First-principles data

| compound | case | theory | remark | result |
|---|---|---|---|---|
| interstitial H atom near the interface of Al0.5Ga0.5N strained in-plane to GaN(0001) | 2.7 Å into the GaN from interface 1, the Ga face, (0001), of GaN against Al0.5Ga0.5N, bonded to 1 N at charge +1, bonded to 3 Ga at charge -1 | hybrid DFT (HSE06) | one site in one model; its depth differs with its charge; this method missed its lab check | (+1/-1) charge transition level above the VBM of GaN 2.90 eV; E_C − E_t (+1/-1, GaN) 0.31 eV; (+1/-1) charge transition level above the VBM of Al0.5Ga0.5N 3.30 eV; E_C − E_t (+1/-1, Al0.5Ga0.5N) 0.84 eV |
| a Ga dangling bond (backed by three N) with added Cl near the interface of SiO2 on the polar faces of GaN | 0.6 Å into the GaN from interface 1, the Ga face, (0001), of GaN against SiO2 | DFT (r2SCAN) | one site in one model; one charge is only metastable; a lower structure may be missing; the passivant also bonds to other atoms; the passivant doesn't stay bonded at the defect; the defect moves or rebonds away from this site; the same calculation in HSE06 missed its lab check | (+2/0) charge transition level above the VBM of GaN -0.63 eV; (+1/0) charge transition level above the VBM of GaN -0.51 eV |
| an O vacancy with 2 N in place of 2 O beside it near the interface of Al2SiO5 on GaN(0001) | 0.8 Å into the amorphous Al2SiO5 from interface 1, the Ga face, (0001), of GaN against Al2SiO5 | DFT (r2SCAN) | one site in one model; a metastable level in HSE06; involves a charge at which two N have bonded as N2 or its anion; the defect moves or rebonds away from this site; includes a wider rearrangement of the stack; an unsure charge correction; its depth differs with its charge; the same calculation in HSE06 missed its lab check | (+2/+1) charge transition level above the VBM of GaN 1.64 eV |
| Ga_Al centre near the interface of Al2O3-capped GaN(0001) | 4.9 Å into the amorphous Al2O3 from interface 2, the N face, (000-1), of GaN against Al2O3, at a site bonded to 5 O | DFT (r2SCAN) | one site in one model; one charge is only metastable; includes a wider rearrangement of the stack; the same calculation in HSE06 missed its lab check | (0/-1) charge transition level above the VBM of GaN 4.51 eV |
| a Ga dangling bond (backed by three N) with added SH near the interface of HfO2 on GaN(0001) | 0.7 Å into the GaN from interface 1, the Ga face, (0001), of GaN against HfO2 | TASK | one site in one model; a lower structure may be missing; the passivant also bonds to other atoms; its depth differs with its charge; the same calculation in HSE06 missed its lab check | (+2/0) charge transition level above the VBM of GaN 0.30 eV |
| Si on Ga's site with added H near the interface of pseudomorphic Al0.25Ga0.75N on GaN(0001) | 3.6 Å into the GaN from interface 1, the Ga face, (0001), of GaN against Al0.25Ga0.75N | DFT (r2SCAN) | one site in one model; the passivant doesn't stay bonded at the defect; the same calculation in HSE06 missed its lab check | (+2/0) charge transition level above the VBM of GaN 1.78 eV |
| C on Ga's site with added H near the interface of Si3N4 on the polar faces of GaN | 0.5 Å into the GaN from interface 1, the Ga face, (0001), of GaN against Si3N4 | DFT (r2SCAN) | one site in one model; includes a wider rearrangement of the stack; the same calculation in HSE06 missed its lab check | (+2/0) charge transition level above the VBM of GaN 1.65 eV |